Computed values

| formula | case | functional | remark | result |
|---|---|---|---|---|
| HfO<sub>2</sub> on InGaZnO<sub>4</sub> (both amorphous) | In atom (bonded to 5 O at 2.03 to 2.15 Å; 2.8 Å from the defect's centre; 4.7 Å into the amorphous InGaZnO4 from the interface) at interstitial H (charge +1; 5.8 Å into the amorphous InGaZnO4 from the interface) in a stack | PBEsol ΔSCF on HSE06 geometries | atoms' shifts narrowly missed their lab check; one small model of the interface | In 3d core-level shift with respect to the mean binding energy in the interior of a-InGaZnO<sub>4</sub> without the defect 0.52 eV; initial-state part of ΔE<sub>B</sub>(In 3d) w.r.t. the mean E<sub>B</sub> of interior sites in amorphous InGaZnO<sub>4</sub> with the defect absent 0.47 eV; core-hole relaxation contribution to the In 3d chemical shift vs. the defect-free a-InGaZnO<sub>4</sub> interior average 0.05 eV |
| indium gallium oxide (amorphous, 3 In per 1 Ga) | In atom (neighbours O at 2.07, 2.12, 2.17, 2.28, 2.29 and 2.39 Å; nearest metal In at 3.20 Å), defect-free, quenched sample 8 | LAK ΔSCF on r²SCAN geometries | not checked against measurements; a learned potential made the glass | In 3d core-level binding energy shift relative to the In average in the defect-free film -0.19 eV |